NaVTiO<sub>4</sub> (Pnma) | PBE+U | largest spin moment on one atom: 1.870 μB
gamma′-TaCo<sub>3</sub>, under 1.5 GPa pressure | PBE | density of states within about 0.2 eV of the Fermi level: 0.982 states/eV per atom | mean Fermi velocity: 2.469 10⁵ m/s
As<sub>2</sub>S<sub>3</sub>, two-dimensional crystal, uniaxial ΔL/L<sub>0</sub> = +2% along the in-plane direction orthogonal to a shortest lattice vector | HSE06@PBE | electron affinity: 3.5 eV
ScGaO<sub>3</sub> (R32), under 4 GPa pressure | PET-OMAD-S (machine-learned potential) | volume: 10 Å³/atom
β-quartz SiO<sub>2</sub>, under biaxial strain of -3% in the (10-10) plane | PBEsol | energy relative to the unstrained cell: 16.75 meV/atom | mean in-plane stress, positive in tension: -6.253 GPa
PbRhAs<sub>2</sub> (R3m), under 4 GPa pressure | PBEsol | volume: 24 Å³/atom
ordered AlP<sub>0.5</sub>As<sub>0.5</sub> (Pm) | GFN1-xTB (tight binding) (remark: without LO-TO splitting) | top optical phonon: 411 cm-1
Sn<sub>2</sub>Si<sub>4</sub>C<sub>3</sub>Ge<sub>3</sub> (P3m1) | rev-vdW-DF2 | lattice constant a: 3.138 Å | lattice constant c: 23.48 Å | density: 5.009 g/cm³ | mean distance to the nearest neighbour: 2.182 Å | shortest distance from C to its first shell of neighbours: 1.870 Å | longest distance from C to its first shell of neighbours: 1.926 Å
WVN<sub>2</sub> (P6<sub>3</sub>/mmc) | PET-OMat-S (machine-learned potential) | elastic constant C44: 269.0 GPa
CoAl<sub>2</sub>Cu (P-6m2) | PBEsol | computed band gap: 0.0 eV
LaRh2B2C (I4/mmm) | r2SCAN | density of states within about 0.2 eV of the Fermi level: 0.344 states/eV per atom
Hf<sub>2</sub>WNb<sub>2</sub>N<sub>5</sub> (Immm) | PBE | volume: 11 Å³/atom
Ga2AlSb3 (P3m1) | GLLB-SC | computed band gap: 0.7 eV
BiOF (Pbcm) | SevenNet-l3i5+D3(BJ) (machine-learned potential) | energy of formation: -1.9 eV/atom
In<sub>5</sub>GaSe<sub>6</sub>, two-dimensional crystal, ε<sub>biax</sub> = -0.75% in plane | r2SCAN | mean distance to the nearest neighbour: 2.594 Å | height between the outermost atoms: 5.448 Å | shortest distance from Se to its first shell of neighbours: 2.458 Å | longest distance from Se to its first shell of neighbours: 2.662 Å
ZrTiInN (P-6m2), (0001) biaxial strain, ε<sub>∥</sub> = -2.25%, ε<sub>⊥</sub> = 0 | PBE | computed band gap: 0.0 eV
hexagonal La<sub>2</sub>O<sub>3</sub> | r²SCAN+D3(BJ)-ATM (remark: doubtful) | hole mass (harmonic mean over directions): 2.040 m_e
Ru<sub>3</sub>Ni<sub>2</sub> (Immm) | PW91 | computed band gap: 0.0 eV
Li2O (Fm-3m), +3.6% biaxial strain in the (110) plane, other dimensions held | rigid-ion Morse (force field) | energy relative to the unstrained cell: 17.12 meV/atom | mean in-plane stress, positive in tension: 8.369 GPa
willemite-II Si<sub>3</sub>N<sub>4</sub> (I-43d) | PBE+D3 | computed band gap: 4.0 eV; vs measured: Si3N4 (amorphous): band gap = 5.0 eV (298 K)
ordered MgSn<sub>0.5</sub>Si<sub>0.5</sub>O<sub>3</sub> (R3) | r2SCAN (remark: doubtful) | hole mass (harmonic mean over directions): 2.101 m_e
Mg2CaCl6 (C2/m) | PBE+D3(BJ) | hole mass (harmonic mean over directions): 1.305 m_e | shear modulus (Hill average): 11.64 GPa | Young's modulus (Hill average): 29.46 GPa | Poisson's ratio (Hill average): 0.265
Ta2Nb2AsP3 (Cm), -2.4% biaxial strain in the (010) plane | optB88-vdW (remark: doubtful) | density of states within about 0.2 eV of the Fermi level: 0.117 states/eV per atom
PbVO3 (P4mm) | SCAN (remark: doubtful: it includes the strain energy of another functional's geometry) | energy of formation: -2.2 eV/atom
AuScF4 (R-3m) | PBE | mean electron mass: 0.69 m_e
TlF (F-43m) | r2SCAN | computed smallest direct gap: 3.246 eV
Al4AsP3 (P-43m) | PBE | energy of formation: -0.6 eV/atom
YScO3 (I4/mcm) | PBEsol | volume: 12 Å³/atom
InGa3As4 (Amm2), +1.5% biaxial strain in the (001) plane | PBEsol | volume: 24 Å³/atom
ordered Si<sub>0.5</sub>Ge<sub>0.5</sub>O<sub>2</sub> (I4<sub>1</sub>md), uniaxial [001] strain of -2% | rigid-ion Morse (force field) | lowest optical phonon at the zone centre (negative if imaginary): 151.3 cm⁻¹
GaAl<sub>5</sub>N<sub>6</sub> (P3m1) | AM05 (remark: doubtful: it includes the strain energy of another functional's geometry) | energy of formation: -1.3 eV/atom
CuAu-I Ga<sub>0.5</sub>Al<sub>0.5</sub>As, under biaxial strain of -2% in the (001) plane | PBEsol | volume: 23 Å³/atom